At the DFT-r2SCAN level, a vacancy of O next to interstitial H in HfSiO4 (space group I41/amd) (charge -3) shows a net Bader charge of one oxygen atom located 2.6 Å from the center of the defect, for the higher-valued of 2 kinds of site there of -1.42 e, a Bader partial charge q on one oxygen atom lying 2.7 Å from the defect center of -1.49 e, an avg. Bader charge (2 O sites, 2.9 Å from defect center) of -1.50 e, a Bader partial charge q on one silicon atom lying 3.0 Å from the defect center of 3.18 e, a Bader partial charge q on one oxygen atom lying 3.1 Å from the defect center of -1.43 e and an avg. Bader charge (2 O sites, 3.3 Å from defect center) of -1.50 e.